transition-state theory on optB88-vdW//r²SCAN+rVV10 predicts that the reaction [C6H5S]* + Mo(CO)6 → [C6H5S]Mo(CO)5* + CO at a full inhibitor layer of benzenethiol (bound by PhSH → C6H5S* + ½ H2; 2.8 per nm²), less one molecule per cell, on bare TiN(100) (1.78 nm² cell, gas at 10 Pa) (remark: not checked against measurements; with estimated vibrations) has a log10 of the backward rate constant (s⁻¹) at 250 °C of 9.3 and a log10 of the reaction probability at 250 °C of -8.4.

transition-state theory on r²SCAN+rVV10 predicts that MoCl5 adsorbed on hydroxyl-covered (-111) face of monoclinic-phase HfO2 with 2.3 singly coordinated and 2.3 bridging OH species per nm² (surface cell area 1.31 nm², p = 10 Pa) (remark: not checked against measurements; includes a rearrangement of the surface) has a log10 θ_mol,eq (fractional, non-reactive) at 250 °C of 0.0.